Simulation summary

| Compound | Space group | System | Theory | Result |
|---|---|---|---|---|
| orthorhombic Hf3Zr4Pb | Pmm2 | - | LDA | average DOS within approximately ±0.2 eV of the Fermi level 0.989 states/eV per atom |
| tetragonal MgLaLuO4 | I4mm | under 9 GPa pressure | PBEsol | electron band mass 0.52 m0 |